Computed values

We ran r2SCAN on Ga8Ta7MoF48 in P1, no. 1 and found that its ΔHf is -2.99 eV per atom.
We ran r²SCANh on Mg32Si15Bi in Im-3m, no. 229 and found that its ΔHf is -0.20 eV per atom.
When CeIrSi3 in I4mm, no. 107 is calculated with r2SCAN, the ΔHf is -0.89 eV per atom.
When CoGaSn in F-43m, no. 216 is calculated with r2SCAN, the ΔHf is 0.00 eV per atom.